DFT results

At the PBEsol on rescaled r2SCAN geometries level, a free-standing 0.67 nm thick (010) film of orthorhombic NiSi (space group Pnma) (4 atomic layers, with 3.5 F atoms/nm² adsorbed in an ordered layer on the top face, 300 K, current along [001]) (remark: not checked against measurements) shows a ballistic-limit G/W of 3.25 G₀/nm, an area-normalized ballistic conductance of 0.378 ×10¹⁵ S/m², a Sharvin conductance per unit area relative to the bulk value of 0.740, a conductivity normalised by its bulk value at the same constant τ of 0.370 and a fraction of the adsorbate-free film's ballistic conductance along the same lattice direction of 0.778.

According to PBEsol + non-self-consistent spin-orbit coupling on rescaled r2SCAN geometries, a free-standing 1.06 nm thick (110) film of cubic AlIr (space group Pm-3m) (5 atomic layers, 300 K, current along [001]) (remark: not checked against measurements) has a ballistic-limit G/W of 10.2 G₀/nm, an area-normalized ballistic conductance of 0.745 ×10¹⁵ S/m², a Sharvin conductance per unit area relative to the bulk value of 2.29 and a conductivity normalised by its bulk value at the same constant τ of 1.94.

According to PBEsol on rescaled r2SCAN geometries, a free-standing 0.84 nm thick (10-10) film of MoP (space group P-6m2) (6 atomic layers, unlike faces with the top one P-terminated, with 9.7 Cl atoms/nm² adsorbed in an ordered layer on the top face, 300 K, current along [0001]) (remark: not checked against measurements; the adsorbed atoms are so close that they probably repel and overlap) has a width-normalized ballistic conductance at ΔE_F = -0.2 eV of 7.59 G₀/nm, a width-normalized ballistic conductance at ΔE_F = -0.1 eV of 8.14 G₀/nm, a width-normalized ballistic conductance at ΔE_F = +0.1 eV of 7.10 G₀/nm and a width-normalized ballistic conductance at ΔE_F = +0.2 eV of 6.07 G₀/nm.

At the r2SCAN level, a free-standing 0.61 nm thick (111) film of cubic CoSi2 (space group Fm-3m) (6 atomic layers, both faces Si-terminated and cut 0.77 Å above the next Co layer, 300 K, current along [1-21]) (remark: not checked against measurements) shows a ballistic-limit G/W of 8.20 G₀/nm, an area-normalized ballistic conductance of 1.04 ×10¹⁵ S/m², a Sharvin conductance per unit area relative to the bulk value of 1.28 and a conductivity normalised by its bulk value at the same constant τ of 1.07.

According to r2SCAN, a free-standing 0.59 nm thick (101) film of tetragonal MoSi2 (space group I4/mmm) (6 atomic layers, both faces Si-terminated and cut 0.99 Å above the next Mo layer, with 7.4 O atoms/nm² adsorbed in an ordered layer on the top face, 300 K, current along [1-1-1]) (remark: not checked against measurements) has a width-normalized ballistic conductance at ΔE_F = -0.2 eV of 3.51 G₀/nm, a width-normalized ballistic conductance at ΔE_F = -0.1 eV of 4.45 G₀/nm, a width-normalized ballistic conductance at ΔE_F = +0.1 eV of 2.76 G₀/nm and a width-normalized ballistic conductance at ΔE_F = +0.2 eV of 2.90 G₀/nm.

At the r2SCAN level, a free-standing 1.02 nm thick (100) film of cubic ScAl3 (space group Pm-3m) (5 atomic layers, both faces Al-terminated, 300 K, current along [011]) (remark: not checked against measurements) shows a ballistic-limit G/W of 6.94 G₀/nm, an area-normalized ballistic conductance of 0.527 ×10¹⁵ S/m², a Sharvin conductance per unit area relative to the bulk value of 0.922 and a conductivity normalised by its bulk value at the same constant τ of 0.841.

At the r2SCAN level, a free-standing 4.05 nm thick (110) film of cubic AlNi (space group Pm-3m) (20 atomic layers, 300 K, current along [001]) (remark: not checked against measurements) shows a ballistic-limit G/W of 48.1 G₀/nm, an area-normalized ballistic conductance of 0.920 ×10¹⁵ S/m², a Sharvin conductance per unit area relative to the bulk value of 0.932 and a conductivity normalised by its bulk value at the same constant τ of 0.820.

According to RPBE on rescaled r2SCAN geometries, a free-standing 1.88 nm thick (10-10) film of hexagonal Ru (space group P6_3/mmc) (16 atomic layers, both faces Ru-terminated and cut 0.78 Å above the next layer, 300 K, current along [1-210]) (remark: not checked against measurements; functionals differ widely on its moments) has a width-normalized ballistic conductance at ΔE_F = -0.2 eV of 31.2 G₀/nm, a width-normalized ballistic conductance at ΔE_F = -0.1 eV of 31.3 G₀/nm, a width-normalized ballistic conductance at ΔE_F = +0.1 eV of 30.3 G₀/nm and a width-normalized ballistic conductance at ΔE_F = +0.2 eV of 30.8 G₀/nm.

According to PBEsol + non-self-consistent spin-orbit coupling on rescaled r2SCAN geometries, a free-standing 1.78 nm thick (111) film of Ir (space group Fm-3m) (8 atomic layers, 300 K, current along [10-1]) (remark: not checked against measurements) has a ballistic-limit G/W of 37.7 G₀/nm, an area-normalized ballistic conductance of 1.65 ×10¹⁵ S/m², a Sharvin conductance per unit area relative to the bulk value of 0.850 and a conductivity normalised by its bulk value at the same constant τ of 0.667.

According to r2SCAN, a free-standing 1.05 nm thick (110) film of cubic AlRu (space group Pm-3m) (5 atomic layers, 300 K, current along [001]) (remark: not checked against measurements; magnetic here, unlike the bulk, perhaps spuriously; functionals differ widely on its moments) has a ballistic-limit G/W of 15.3 G₀/nm, an area-normalized ballistic conductance of 1.13 ×10¹⁵ S/m², a Sharvin conductance per unit area relative to the bulk value of 0.888, a conductivity normalised by its bulk value at the same constant τ of 0.689 and a majority-spin fraction of the ballistic conductance of 48 %.

At the PBEsol + non-self-consistent spin-orbit coupling on rescaled r2SCAN geometries level, a free-standing 0.46 nm thick (111) film of cubic Mo (space group Im-3m) (5 atomic layers, 300 K, current along [1-21]) (remark: not checked against measurements; very sensitive to the Fermi level) shows a ballistic-limit G/W of 1.71 G₀/nm, an area-normalized ballistic conductance of 0.293 ×10¹⁵ S/m², a Sharvin conductance per unit area relative to the bulk value of 0.231 and a conductivity normalised by its bulk value at the same constant τ of 0.0848.

According to RPBE on rescaled r2SCAN geometries, a free-standing 1.1 nm thick (111) film of cubic Rh (space group Fm-3m) (5 atomic layers, with 8 N atoms/nm² adsorbed in an ordered layer on the top face, 300 K, current along [10-1]) (remark: not checked against measurements; functionals differ widely on its moments) has a width-normalized ballistic conductance at ΔE_F = -0.2 eV of 21.0 G₀/nm, a width-normalized ballistic conductance at ΔE_F = -0.1 eV of 23.1 G₀/nm, a width-normalized ballistic conductance at ΔE_F = +0.1 eV of 20.7 G₀/nm and a width-normalized ballistic conductance at ΔE_F = +0.2 eV of 20.2 G₀/nm.